ωB97X-D3(BJ) predicts that gaseous Al(iPr)Cl⁺ (singlet, cation of: chloro(isopropyl)aluminium) has a Hirshfeld charge on Al of 0.89 e, a net charge on the isopropyl ligand from Hirshfeld population analysis of 0.15 e and a Hirshfeld charge on Cl of -0.04 e.

ωB97X-D3(BJ) gives gaseous AlI3⁺ (doublet, cation of: aluminium triiodide) a Hirshfeld charge on Al of 0.46 e, a minimum Hirshfeld atomic charge q(I) of 0.08 e, a highest Hirshfeld charge on any I atom of 0.23 e, a Hirshfeld spin population on the Al atom of 0.01, a minimum I atomic spin population (Hirshfeld) of 0.00 and a maximum Hirshfeld net spin (α − β) at any one iodine centre of 0.50.